Simulation summary

According to r2SCAN meta-GGA, the (0 0 1) facet of Ga₄Hf₈N (space group P4/mmm) has a surface formation energy of 1.96 J/m^2.
According to r2SCAN+rVV10 with HSE06 band edges, Fm-3m NaBr(110) on Ia-3d Y3Al5O12(110) has a valence band discontinuity ΔEv (positive if higher in the film) of 0.176 eV and a conduction band discontinuity ΔEc (positive if higher in the film) of -0.734 eV.
According to r2SCAN+rVV10 with HSE06 band edges, tetragonal GeO₂ (110) on a cubic ZrO₂ (110) substrate has a valence band discontinuity ΔEv (positive if higher in the film) of 0.191 eV and a conduction band discontinuity ΔEc (positive if higher in the film) of -1.05 eV.
At the r2SCAN+rVV10 level, NaBr (100) on a K₃P (0001) substrate shows an interface separation energy of 0.167 J/m^2, a closest atomic contact across the interface of 3.38 Å and an interfacial dipole shift of 0.111 eV.
According to r2SCAN+rVV10 with HSE06 band edges, cubic ZnS (111)A on a Sb₂Te₂Se (0001) substrate, lattice match 2 has a valence band discontinuity ΔEv (positive if higher in the film) of -0.816 eV and a conduction band discontinuity ΔEc (positive if higher in the film) of 2.38 eV.
According to r2SCAN+rVV10 with HSE06 band edges, TiNBr on WSeS has a conduction band discontinuity ΔEc (positive if higher in the top layer) of -1.34 eV.
At the r2SCAN+rVV10 level, PrH₂ (110) on a CaS (100) substrate, lattice match 2 (remark: this method failed a lab check: work of separation) shows an interface separation energy of 0.647 J/m^2.
According to r2SCAN+rVV10, Fm-3m Li2O(111) on Fm-3m Na2Te(111) has an interface separation energy of 0.304 J/m^2, a closest atomic contact across the interface of 2.54 Å and an interfacial dipole shift of -0.318 eV.
At the r2SCAN meta-GGA level, Ni₂DySi (space group Pnma) shows a K0 of 141 GPa.
At the r2SCAN+rVV10 level, CaO (100) on a RbYS₂ (0001) substrate shows an interface separation energy of 0.194 J/m^2, a closest atomic contact across the interface of 2.93 Å and an interfacial dipole shift of 0.263 eV.
At the r2SCAN+rVV10 level, CdF₂ (110) on a Si (110) substrate, lattice match 2 shows an interface separation energy of 2.09 J/m^2, a closest atomic contact across the interface of 1.68 Å and an interfacial dipole shift of -1.04 eV.
At the r2SCAN+rVV10 level, SrHCl (001) on a CaHI (001) substrate shows an interface separation energy of 0.317 J/m^2, a closest atomic contact across the interface of 3.78 Å and an interfacial dipole shift of 0.0542 eV.
According to r2SCAN meta-GGA, NiAl on CdSe (0001̄) has an interface energy of 1.09 J/m^2.
At the r2SCAN+rVV10 level, Hf₃AlN (010) on a KCl (100) substrate (remark: this method failed a lab check: work of separation) shows an interface separation energy of 0.698 J/m^2.
At the r2SCAN meta-GGA level, SnTi₅N (space group C2/m) shows a K0 of 136 GPa.
At the HSE06+SOC level, In₀.₅Ga₀.₅As/AlAs₀.₁₈₇₅Sb₀.₈₁₂₅, (001) orientation, at the in-plane lattice constant of InP shows a conduction band discontinuity ΔEc (positive if higher in the second layer) of 0.818 eV, a valence band discontinuity ΔEv (positive if higher in the first layer) of -0.273 eV, a calculated band gap of the first layer of 0.652 eV and a calculated band gap of the second layer of 1.20 eV.
According to r2SCAN+rVV10, TaN-terminated TaN (112̄1) (ε-TaN structure) covered by Na (110) has a work of interfacial separation per unit area of 1.12 J/m^2, a work of adhesion Wad (at most 2γ_metal) of 0.526 J/m^2, a wetting angle of 0 deg and an interlayer distance at the interface of 2.15 Å.
At the r2SCAN+rVV10 with HSE06 band edges level, MgO (100) covered by Sc₃InN (100) (remark: this method failed a lab check: a barrier's change between two metals on one substrate) shows an n-type SBH of 2.17 eV and a p-type SBH of 4.53 eV.
At the r2SCAN meta-GGA level, Co₂Si on AlGaSb₂ (110) shows an interface energy of 1.19 J/m^2.
At the r2SCAN+rVV10 with HSE06 band edges level, MgO (100) covered by Ta₄N₅ (001) (remark: this method failed a lab check: a barrier's change between two metals on one substrate) shows an n-type SBH of 1.71 eV and a p-type SBH of 4.99 eV.
At the r2SCAN+rVV10 with HSE06 band edges level, YPO₄ (110) on a PtS (110) substrate shows a valence band discontinuity ΔEv (positive if higher in the film) of -3.39 eV and a conduction band discontinuity ΔEc (positive if higher in the film) of 2.92 eV.
At the r2SCAN+rVV10 level, Sc5Hf6B10C6 (space group P-3m1) shows a modulus of rigidity of 193 GPa and a modulus of elasticity of 445 GPa.
At the r2SCAN+rVV10 with HSE06 band edges level, SrBi₂Ta₂O₉ (100) on an AgCuS (010) substrate shows a valence band discontinuity ΔEv (positive if higher in the film) of -2.70 eV and a conduction band discontinuity ΔEc (positive if higher in the film) of -0.0935 eV.
According to HSE06 with spin-orbit coupling where it matters, at 300 K, In₂CdGeN₄ (space group Pmn2₁) (carriers: electrons) has an electron density-of-states effective mass (HSE06) of 0.13 mₑ.